Ca2PI(10-14) (R-3m) deposited on BaSnO3(110) (Pm-3m)
functional: r2SCAN+rVV10 with HSE06 band edges
valence band offset ΔEv (positive if lower in BaSnO3): 2.52 eV
conduction band offset ΔEc (positive if lower in BaSnO3): 2.26 eV

InN(10-10) (P6_3mc) deposited on MoO3(100) (Pnma)
functional: r2SCAN+rVV10 with HSE06 band edges
valence band offset ΔEv (positive if lower in MoO3): 2.29 eV
conduction band offset ΔEc (positive if lower in MoO3): -0.233 eV

Fmmm Cs2P3(001) on Fm-3m CaO(100)
functional: r2SCAN+rVV10 with HSE06 band edges
valence band offset ΔEv (positive if lower in CaO): 3.38 eV
conduction band offset ΔEc (positive if lower in CaO): -0.539 eV

P63/mmc BaNiO3(10-10) on Fm-3m K2SiF6(111)
functional: r2SCAN+rVV10 with HSE06 band edges
valence band offset ΔEv (positive if lower in K2SiF6): 4.09 eV
conduction band offset ΔEc (positive if lower in K2SiF6): -2.91 eV